According to DFT-PBEsol, Mg4NiAg3Sb4 (space group P-43m) has a density of 6.265 g/cm³, a mean distance to the nearest neighbour of 2.675 Å, a lattice constant a of 6.351 Å, a mean distance from Ni to its 8 nearest neighbours of 2.642 Å and a mean distance from Ag to its 8 nearest neighbours of 2.788 Å.

At the DFT-PBEsol level, VNbN2 (space group P-6m2) shows a density of 7.570 g/cm³, a mean distance to the nearest neighbour of 2.097 Å, a lattice constant a of 2.864 Å, a lattice constant c of 5.307 Å and a mean distance from the V site to its 6 nearest neighbours of 2.072 Å.